DFT results

* Ge4SeTe3 (space group C2/m): HSE06@PBE computed bandgap energy 0.6 eV
* Nb2O5 (space group P2/m): r²SCAN+rVV10 computed minimum direct band gap 2.913 eV [experiment: Nb2O5 (orthorhombic, Pbam): band gap 3.5 eV]